PET-MAD-S 1.6 (machine-learned potential) run on Ti6V7 in R-3m, neutral Ti vacancy (14-fold site), 52-atom cell, V-rich finished: formation enthalpy = 1.9 eV
BEEF-vdW run on Mn2CoAl in P4mm, #99, (110) face, 4.0 Å film (remark: doubtful: it includes the strain energy of another functional's geometry) finished: surface energy per unit area = 1.8 J/m^2
r²SCAN run on Cd2SnGeP4 in I-4 finished: mean atomic volume = 24 Å³/atom
rev-vdW-DF2 run on HfZr4N in P-1, #2, (110) face, 11.1 Å film finished: calculated electronic band gap = 0.0 eV
optB88-vdW run on Ir5Al in Cmmm, #65, Fe at the Ir position (Fe_Ir) (site 1 of 3), 1 in 30 (remark: doubtful: it includes the strain energy of another functional's geometry) finished: substitution energy = 0.2 eV
GGA-PBEsol run on TbScGe in I4/mmm, #139, (100) face, 8.4 Å film finished: net magnetization = 2.2 Bohr magnetons per atom
HISS run on Na2CdSiSe4 in I-42m, #121, (001) face, 9.9 Å film finished: ionization potential = 6.3 eV
GGA-PBEsol run on BaZnIn6 in P4/mmm, #123, neutral vacant In site (Va_In) (next to 5 In), 32-atom cell, from the pure elements finished: formation enthalpy = 0.1 eV